{"compound": "Ge", "space_group": "Fd-3m", "system": "ordered alloy with Sn on 1 of 16 Ge sites, neutral Ge15Sn cell of symmetry F-43m, in shear on (111) along [11-2], other stresses relaxed", "method": "r²SCAN", "length of the most stretched Ge–Sn bond at 0% shear strain [Å]": 2.573, "length of the most stretched Ge–Sn bond at 1.4% shear strain [Å]": 2.575, "length of the most stretched Ge–Sn bond at 3.5% shear strain [Å]": 2.581, "length of the most stretched Ge–Sn bond at 7% shear strain [Å]": 2.589, "length of the most stretched Ge–Sn bond at 10.5% shear strain [Å]": 2.598, "length of the most stretched Ge–Sn bond at 14% shear strain [Å]": 2.607}